Relaxed structures from a DFT study of these cases:
- H2 adsorbed on a full inhibitor layer of diethyl sulfide (bound by Et2S → C2H5S* + C2H5*; 2.7 per nm²) on bare W(110)
- the reaction C2H5S* + H2 → C2H6S + H* at a full inhibitor layer of diethyl sulfide (bound by Et2S → C2H5S* + C2H5*; 2.7 per nm²) on bare W(110)

They can include metastable forms and reference structures, such as a clean host or a free molecule. Learned potentials proposed many of the starting structures, and made any amorphous part.

A slab (C16H42S4W84), relaxed in r2SCAN+rVV10 with the first 42 atoms held:
146
Lattice="12.9382 0 0 -5.9863 11.47 0 0 0 27.5" pbc="T T F"
W 3.862 0.273 6
W 11.586 0.819 6
W 6.373 1.365 6
W 1.159 1.912 6
W 8.883 2.458 6
W 3.669 3.004 6
W -1.545 3.55 6
W 6.179 4.096 6
W 0.965 4.643 6
W 8.69 5.189 6
W 3.476 5.735 6
W -1.738 6.281 6
W 5.986 6.827 6
W 0.772 7.374 6
W 8.497 7.92 6
W 3.283 8.466 6
W -1.931 9.012 6
W 5.793 9.558 6
W 0.579 10.104 6
W -4.635 10.651 6
W 3.09 11.197 6
W 0 0 8.235
W 7.724 0.546 8.235
W 2.51 1.092 8.235
W 10.235 1.639 8.235
W 5.021 2.185 8.235
W -0.193 2.731 8.235
W 7.531 3.277 8.235
W 2.317 3.823 8.235
W 10.042 4.37 8.235
W 4.828 4.916 8.235
W -0.386 5.462 8.235
W 7.338 6.008 8.235
W 2.124 6.554 8.235
W -3.09 7.101 8.235
W 4.635 7.647 8.235
W -0.579 8.193 8.235
W 7.145 8.739 8.235
W 1.931 9.285 8.235
W -3.283 9.832 8.235
W 4.441 10.378 8.235
W -0.772 10.924 8.235
W 3.653 3.011 10.446
W -4.63 10.641 10.445
W 3.872 0.272 10.476
W 11.58 0.82 10.47
W 6.367 1.354 10.473
W 1.152 1.9 10.47
W 8.879 2.466 10.48
W -1.556 3.549 10.474
W 6.188 4.085 10.462
W 0.98 4.638 10.458
W 8.693 5.182 10.491
W 3.473 5.737 10.475
W -1.742 6.282 10.461
W 5.993 6.822 10.485
W 0.761 7.373 10.461
W 8.49 7.927 10.47
W 3.275 8.454 10.498
W -1.938 9.028 10.464
W 5.802 9.562 10.472
W 0.59 10.107 10.477
W 3.096 11.188 10.459
W 7.679 0.523 12.605
W 2.448 1.111 12.627
W 4.976 2.204 12.621
W -0.173 2.732 12.637
W 4.796 4.888 12.634
W -0.391 5.419 12.646
W -3.005 7.093 12.626
W -0.53 8.206 12.584
W 4.42 10.311 12.647
W 6.946 11.393 12.643
W 10.277 1.642 12.674
W 7.536 3.307 12.692
W 2.269 3.786 12.675
W 9.996 4.286 12.726
W 7.321 5.995 12.662
W 2.076 6.519 12.727
W 4.646 7.688 12.652
W 7.192 8.681 12.706
W 1.912 9.314 12.72
W -3.251 9.827 12.66
W -0.866 10.921 12.771
S 11.333 0.215 14.433
S 6.569 1.758 14.379
C 1.537 2.539 14.424
S -2.001 5.769 14.407
S 3.821 6.195 14.411
C 0.999 8.103 14.448
H 1.867 1.454 14.587
H 0.423 2.437 14.637
C 7.05 7.468 14.643
H -2.968 9.815 14.647
H 7.178 6.333 14.687
H -0.096 8.049 14.684
H 2.291 9.956 14.672
C -1.902 10.235 14.698
H 1.334 7.104 14.799
H 6.027 7.566 15.022
H -1.409 9.35 15.119
C 1.648 9.215 15.261
H 3.758 0.805 15.463
H -3.9 7.816 15.48
C 2.099 3.295 15.641
H 3.189 3.329 15.58
H 1.721 4.32 15.665
C 7.993 8.021 15.72
H 0.898 9.849 15.737
H 7.891 9.107 15.802
C -1.972 11.278 15.825
H 8.357 4.742 15.914
H 8.931 1.966 16.014
H 2.35 8.823 15.999
H 5.513 9.973 16.082
C 6.794 2.143 16.192
H 6.723 3.227 16.25
H -0.58 3.885 16.162
C 5.318 11.043 16.184
C -1.797 5.656 16.257
C 3.93 6.521 16.26
H -0.997 11.348 16.314
H 10.642 3.566 16.393
H 4.23 7.565 16.359
H 5.894 5.66 16.474
H -0.986 6.352 16.484
H 0.406 0.154 16.559
H 8.133 0.514 16.625
H 1.819 2.801 16.58
H 2.909 6.4 16.632
H -2.699 10.991 16.595
H 4.305 11.197 16.557
C 8.126 1.606 16.661
H 5.943 1.697 16.708
C -1.481 4.237 16.667
H 8.281 4.837 16.653
H -2.723 6.033 16.69
H 7.767 7.589 16.706
H 4.575 4.536 16.812
C 4.903 5.571 16.919
C 12.356 0.282 17.01
H 12.148 1.352 17.074
H 8.332 1.919 17.689
H -1.32 4.177 17.747
H 4.983 5.797 17.986
H 6.403 11.347 18.025

A slab (C16H42S4W84), relaxed in r2SCAN+rVV10 with the first 42 atoms held:
146
Lattice="12.9382 0 0 -5.9863 11.47 0 0 0 27.5" pbc="T T F"
W 3.862 0.273 6
W 11.586 0.819 6
W 6.373 1.365 6
W 1.159 1.912 6
W 8.883 2.458 6
W 3.669 3.004 6
W -1.545 3.55 6
W 6.179 4.096 6
W 0.965 4.643 6
W 8.69 5.189 6
W 3.476 5.735 6
W -1.738 6.281 6
W 5.986 6.827 6
W 0.772 7.374 6
W 8.497 7.92 6
W 3.283 8.466 6
W -1.931 9.012 6
W 5.793 9.558 6
W 0.579 10.104 6
W -4.635 10.651 6
W 3.09 11.197 6
W 0 0 8.235
W 7.724 0.546 8.235
W 2.51 1.092 8.235
W 10.235 1.639 8.235
W 5.021 2.185 8.235
W -0.193 2.731 8.235
W 7.531 3.277 8.235
W 2.317 3.823 8.235
W 10.042 4.37 8.235
W 4.828 4.916 8.235
W -0.386 5.462 8.235
W 7.338 6.008 8.235
W 2.124 6.554 8.235
W -3.09 7.101 8.235
W 4.635 7.647 8.235
W -0.579 8.193 8.235
W 7.145 8.739 8.235
W 1.931 9.285 8.235
W -3.283 9.832 8.235
W 4.441 10.378 8.235
W -0.772 10.924 8.235
W 3.87 0.273 10.479
W 11.583 0.819 10.468
W 6.365 1.355 10.474
W 1.153 1.9 10.473
W 8.872 2.466 10.464
W 3.653 3.011 10.452
W -1.557 3.549 10.466
W 6.187 4.085 10.458
W 0.978 4.64 10.465
W 8.69 5.184 10.484
W 3.473 5.735 10.476
W -1.741 6.282 10.464
W 5.993 6.824 10.486
W 0.763 7.372 10.459
W 8.492 7.926 10.479
W 3.275 8.455 10.497
W -1.939 9.03 10.464
W 5.802 9.561 10.473
W 0.593 10.108 10.474
W -4.636 10.64 10.459
W 3.099 11.188 10.456
W 7.683 0.525 12.603
W 2.452 1.112 12.632
W 4.978 2.203 12.632
W -0.172 2.73 12.636
W 4.79 4.893 12.632
W -2.996 7.093 12.632
W 4.649 7.706 12.646
W -0.528 8.201 12.577
W 10.276 1.646 12.658
W 7.535 3.313 12.682
W 2.266 3.783 12.687
W 9.995 4.285 12.693
W -0.392 5.416 12.655
W 7.318 5.996 12.662
W 2.072 6.515 12.734
W 7.196 8.675 12.726
W 1.916 9.315 12.717
W -3.243 9.821 12.668
W 4.423 10.323 12.652
W 6.946 11.386 12.652
W -0.86 10.922 12.768
S 11.25 0.304 14.433
S 6.619 1.757 14.382
C 1.504 2.536 14.427
S -2.038 5.707 14.414
S 3.852 6.218 14.398
C 1 8.086 14.426
H 1.853 1.46 14.595
H 0.389 2.418 14.629
H 7.21 6.291 14.69
C 7.125 7.432 14.661
H -0.095 8.026 14.665
H -2.948 9.837 14.66
H 2.296 9.927 14.684
C -1.882 10.26 14.702
H 1.33 7.078 14.769
H 6.116 7.562 15.065
H -1.38 9.384 15.129
C 1.659 9.175 15.262
H 3.718 0.828 15.442
H -3.789 7.684 15.447
C 2.018 3.319 15.646
H 3.09 3.51 15.552
H 1.496 4.276 15.719
C 8.121 7.933 15.714
H 8.074 9.021 15.802
H 0.914 9.796 15.763
C -1.955 11.32 15.814
H 4.801 9.273 15.87
H 8.959 2.651 15.961
H 7.788 3.958 16.037
H 2.365 8.759 15.984
H 9.599 0.028 16.123
C 6.919 1.998 16.219
C -2.144 5.341 16.234
C 4.7 11.392 16.173
H -1.849 4.293 16.324
H 4.965 4.38 16.348
C 3.913 6.261 16.274
H -0.969 11.451 16.266
C 8.041 2.981 16.454
H 9.74 5.442 16.497
H 7.147 1 16.601
H 5.964 2.325 16.632
H 1.858 2.759 16.575
H 6 5.788 16.562
H 2.924 5.927 16.592
H 4.048 7.307 16.552
C 5.139 10.013 16.602
H -2.642 11.016 16.614
H -0.211 6.181 16.69
H 7.902 7.509 16.706
H 6.226 9.946 16.657
H 11.093 0.715 16.804
C 5.02 5.373 16.798
H -1.555 7.318 16.876
C -1.25 6.278 17.016
H 8.235 3.091 17.527
H 4.728 9.761 17.584
H -0.374 2.914 17.92
H 4.939 5.27 17.883
H -1.295 6.05 18.085
H -0.643 2.875 18.612

A slab (C16H40S4W84), relaxed in r2SCAN+rVV10 with the first 42 atoms held:
144
Lattice="12.9382 0 0 -5.9863 11.47 0 0 0 27.5" pbc="T T F"
W 3.862 0.273 6
W 11.586 0.819 6
W 6.373 1.365 6
W 1.159 1.912 6
W 8.883 2.458 6
W 3.669 3.004 6
W -1.545 3.55 6
W 6.179 4.096 6
W 0.965 4.643 6
W 8.69 5.189 6
W 3.476 5.735 6
W -1.738 6.281 6
W 5.986 6.827 6
W 0.772 7.374 6
W 8.497 7.92 6
W 3.283 8.466 6
W -1.931 9.012 6
W 5.793 9.558 6
W 0.579 10.104 6
W -4.635 10.651 6
W 3.09 11.197 6
W 0 0 8.235
W 7.724 0.546 8.235
W 2.51 1.092 8.235
W 10.235 1.639 8.235
W 5.021 2.185 8.235
W -0.193 2.731 8.235
W 7.531 3.277 8.235
W 2.317 3.823 8.235
W 10.042 4.37 8.235
W 4.828 4.916 8.235
W -0.386 5.462 8.235
W 7.338 6.008 8.235
W 2.124 6.554 8.235
W -3.09 7.101 8.235
W 4.635 7.647 8.235
W -0.579 8.193 8.235
W 7.145 8.739 8.235
W 1.931 9.285 8.235
W -3.283 9.832 8.235
W 4.441 10.378 8.235
W -0.772 10.924 8.235
W 3.87 0.273 10.479
W 11.584 0.819 10.468
W 6.365 1.354 10.474
W 1.153 1.9 10.473
W 8.872 2.466 10.464
W 3.653 3.011 10.452
W -1.558 3.549 10.465
W 6.187 4.085 10.458
W 0.979 4.64 10.465
W 8.69 5.184 10.484
W 3.473 5.735 10.475
W -1.742 6.282 10.463
W 5.993 6.824 10.486
W 0.762 7.372 10.458
W 8.492 7.926 10.479
W 3.275 8.455 10.498
W -1.939 9.03 10.464
W 5.802 9.561 10.473
W 0.593 10.108 10.474
W -4.636 10.641 10.459
W 3.099 11.188 10.456
W 7.683 0.525 12.604
W 2.452 1.113 12.632
W 4.978 2.202 12.633
W -0.17 2.73 12.633
W 4.79 4.892 12.632
W -2.996 7.091 12.633
W 4.648 7.705 12.647
W -0.529 8.201 12.577
W 10.275 1.646 12.658
W 7.535 3.313 12.682
W 2.267 3.784 12.687
W 9.996 4.285 12.693
W -0.392 5.415 12.653
W 7.318 5.996 12.661
W 2.07 6.515 12.732
W 7.196 8.675 12.726
W 1.915 9.315 12.716
W -3.243 9.821 12.668
W 4.423 10.323 12.652
W 6.945 11.385 12.652
W -0.861 10.921 12.768
S 11.252 0.305 14.433
S 6.621 1.76 14.382
C 1.499 2.537 14.425
S -2.034 5.705 14.416
S 3.848 6.214 14.397
C 0.999 8.084 14.425
H 1.846 1.462 14.597
H 0.381 2.42 14.619
H 7.198 6.292 14.69
C 7.122 7.434 14.661
H -0.097 8.024 14.664
H -2.942 9.827 14.658
H 2.293 9.925 14.687
C -1.88 10.259 14.702
H 1.328 7.076 14.768
H 6.113 7.569 15.065
H -1.373 9.385 15.129
C 1.655 9.173 15.264
H 3.711 0.824 15.441
H -3.791 7.67 15.447
H 3.079 3.458 15.599
C 1.997 3.318 15.652
H 1.517 4.299 15.686
C 8.121 7.927 15.715
H 8.083 9.016 15.803
H 0.908 9.794 15.762
C -1.959 11.318 15.813
H 4.766 9.27 15.865
H 8.959 2.639 15.971
H 7.793 3.951 16.043
H 2.358 8.757 15.988
H 9.608 0.039 16.132
C 6.914 1.995 16.219
C -2.133 5.336 16.237
C 4.707 11.388 16.174
H -1.799 4.3 16.33
H 4.975 4.378 16.327
C 3.906 6.248 16.273
H -0.975 11.452 16.268
C 8.04 2.972 16.461
H 9.747 5.4 16.497
H 7.134 0.996 16.602
H 5.959 2.327 16.629
H 1.768 2.785 16.583
H 5.995 5.792 16.571
H 2.919 5.904 16.588
H 4.032 7.293 16.558
H 6.22 9.916 16.618
C 5.133 10.001 16.59
H -2.648 11.012 16.611
H -0.233 6.245 16.7
H 7.899 7.505 16.707
H 11.116 0.702 16.808
C 5.018 5.364 16.792
H -1.615 7.335 16.874
C -1.276 6.307 17.02
H 8.23 3.081 17.534
H 4.742 9.755 17.582
H 4.929 5.244 17.875
H -1.319 6.083 18.089

A slab (C14H36S3W84), relaxed in r2SCAN+rVV10 with the first 42 atoms held:
137
Lattice="12.9382 0 0 -5.9863 11.47 0 0 0 27.5" pbc="T T F"
W 3.862 0.273 6
W 11.586 0.819 6
W 6.373 1.365 6
W 1.159 1.912 6
W 8.883 2.458 6
W 3.669 3.004 6
W -1.545 3.55 6
W 6.179 4.096 6
W 0.965 4.643 6
W 8.69 5.189 6
W 3.476 5.735 6
W -1.738 6.281 6
W 5.986 6.827 6
W 0.772 7.374 6
W 8.497 7.92 6
W 3.283 8.466 6
W -1.931 9.012 6
W 5.793 9.558 6
W 0.579 10.104 6
W -4.635 10.651 6
W 3.09 11.197 6
W 0 0 8.235
W 7.724 0.546 8.235
W 2.51 1.092 8.235
W 10.235 1.639 8.235
W 5.021 2.185 8.235
W -0.193 2.731 8.235
W 7.531 3.277 8.235
W 2.317 3.823 8.235
W 10.042 4.37 8.235
W 4.828 4.916 8.235
W -0.386 5.462 8.235
W 7.338 6.008 8.235
W 2.124 6.554 8.235
W -3.09 7.101 8.235
W 4.635 7.647 8.235
W -0.579 8.193 8.235
W 7.145 8.739 8.235
W 1.931 9.285 8.235
W -3.283 9.832 8.235
W 4.441 10.378 8.235
W -0.772 10.924 8.235
W 3.87 0.271 10.48
W 11.584 0.818 10.473
W 6.364 1.356 10.472
W 1.153 1.902 10.475
W 8.869 2.455 10.468
W 3.65 3.013 10.454
W -1.564 3.543 10.459
W 6.187 4.084 10.458
W 0.96 4.65 10.488
W 8.69 5.172 10.471
W 3.473 5.732 10.479
W -1.742 6.285 10.458
W 5.996 6.824 10.479
W 0.765 7.382 10.464
W 8.499 7.923 10.486
W 3.272 8.451 10.496
W -1.931 9.034 10.47
W 5.802 9.562 10.473
W 0.59 10.108 10.473
W -4.636 10.64 10.462
W 3.098 11.188 10.46
W 7.667 0.503 12.604
W 2.446 1.116 12.632
W 4.996 2.195 12.632
W 10.052 4.343 12.639
W 4.805 4.891 12.628
W -0.412 5.399 12.625
W -3.024 7.072 12.599
W 4.659 7.705 12.636
W -0.554 8.15 12.6
W 6.941 11.397 12.648
W 10.269 1.62 12.68
W -0.172 2.763 12.66
W 7.524 3.306 12.694
W 2.271 3.784 12.7
W 7.34 6.006 12.659
W 2.086 6.508 12.737
W 7.205 8.668 12.735
W 1.907 9.302 12.718
W -3.246 9.835 12.665
W 4.422 10.313 12.655
W -0.865 10.914 12.767
H 9.275 3.011 13.738
S 11.267 0.261 14.434
S 6.636 1.759 14.399
C 1.521 2.534 14.437
S 3.891 6.238 14.396
C 1.012 8.058 14.417
H 1.865 1.457 14.601
H 0.403 2.42 14.639
C 7.327 7.345 14.649
H 7.14 6.219 14.676
H -0.087 7.969 14.66
H -2.959 9.856 14.655
H 2.271 9.929 14.664
C -1.883 10.252 14.7
H 1.359 7.054 14.764
H 6.405 7.681 15.136
H -1.4 9.364 15.124
H -3.471 7.244 15.151
C 1.662 9.155 15.249
H 3.74 0.821 15.446
H 3.11 3.476 15.586
C 8.512 7.578 15.586
C 2.033 3.31 15.662
H 1.53 4.277 15.723
H -4.314 8.639 15.817
H 0.915 9.759 15.767
C -1.937 11.311 15.813
H 4.929 9.205 15.89
H 2.392 8.752 15.953
H 8.993 2.548 16.111
H 7.886 3.914 16.075
C 6.909 1.995 16.242
C 4.858 11.323 16.202
H 3.769 11.405 16.25
H 5.054 4.416 16.316
C 3.932 6.254 16.271
H -0.946 11.433 16.256
C 8.059 2.934 16.525
H 8.393 7.035 16.534
H 6.45 9.89 16.453
H 7.084 0.99 16.631
H 5.954 2.359 16.626
H 1.838 2.759 16.59
H 2.951 5.883 16.573
H 6.03 5.855 16.601
H 4.028 7.3 16.565
C 5.365 9.947 16.564
H -2.618 11.011 16.619
H 11.29 0.645 16.809
C 5.061 5.396 16.797
H 8.184 3.059 17.605
H 5.108 9.697 17.597
H 4.955 5.256 17.876
